Simulation summary

Q: What does r²SCAN give for an In atom (bonded to 5 O; 3.79 Å from the defect) at an O vacancy holding one H (charge +1; as H on metal; the missing O was bonded to 1 In, 1 Ga and 1 Zn; nearest metals In at 1.9 Å, Ga at 2.3 Å, Zn at 2.4 Å, In at 2.8 Å and In at 3.4 Å) in am-InGaZnO₄ (remark: such values missed their lab check, which had only other elements; a learned potential made the glass)?
A: The C_Q(¹¹⁵In) is -146 MHz and the asymmetry ηQ of the quadrupole coupling tensor is 0.83.